{"formula": "TiTaRu2", "sg": "No. 65", "case": "neutral missing Ta atom (v_{Ta}) (next to 8 Ru, 4 Ta and 2 Ti), cell size N_atoms = 24", "xc": "r2SCAN", "average outward displacement of the defect's nearest neighbors [Å]": -0.022, "maximum host-atom displacement [Å]": 0.085}
{"formula": "(010)-oriented Ga3Al2P5 surface", "sg": "No. 44", "case": "film 9.6 angstroms in thickness", "xc": "r2SCAN", "valence band maximum below the vacuum level [eV]": 5.8}